Crystal & Space group & Case & Method & Remark & Result \\
\hline
β-trisilicon tetranitride & P6$_3$/m & antisite Si on the N sublattice, N sublattice position coordinated by 3 Si atoms, mean separation 1.73 Å, total spin magnetization 1 μB (charge state 0), 0 μB (charge state -1), metastable state of the -1 defect & r²SCAN & one charge is never the lowest (negative U); such barriers missed their lab check, and real ones can be far lower & classical activation energy for electron capture at charge 0, from the CC diagram 0.18 eV; electron capture barrier from Marcus theory (initial charge state 0) 0.17 eV \\
monoclinic HfO2 & P21/c & Sn on Hf's site next to a vacancy of O, on the O site with 3 Hf neighbours at a mean 2.08 Å, net spin 0 μB at charge +2 and 1 μB at charge +1, in a metastable form at charge +1 & r²SCAN & one charge is never the lowest (negative U); the host also self-traps holes; such barriers missed their lab check, and real ones can be far lower & classical h⁺ capture barrier (CCD curve crossing, q$_{initial}$ = +1) 0.26 eV; activation barrier for capture of a hole at charge +1, Marcus model 0.21 eV \\